First-principles data

| Formula | Symmetry | Functional | Remark | Result |
|---|---|---|---|---|
| BaCaZnP2 | Cmc21 | AK13 | doubtful | hole effective mass (harmonic mean over directions) 0.528 m_e |
| zirconium arsenide (Zr$_{2}$As) | I4/mmm | SevenNet-l3i5 (machine-learned potential) | - | lowest optical phonon frequency at Γ (imaginary shown as negative) 99.57 cm-1 |